Computed values

Within DFT-r2SCAN, As1 Nb2 O10 Ta1 [Pm] (-1% [010] uniaxial strain) is found to have a cell length a of 3.914 Å, a cell parameter along the b axis of 3.729 Å, a cell parameter along the c axis of 12.70 Å, a density of 5.392 g cm⁻³, a mean nearest-neighbour distance of 1.826 Å and a d_min(As–first shell) of 1.658 Å.
Co1 Ni1 Pt1 W1 [Pmmm] was studied in DFT-PBEsol, where its cell length a equals 3.525 Å, its cell parameter along the b axis equals 3.718 Å, its cell parameter along the c axis equals 3.862 Å, its density equals 16.29 g cm⁻³, its mean nearest-neighbour distance equals 2.562 Å and its d_min(W–first shell) equals 2.562 Å.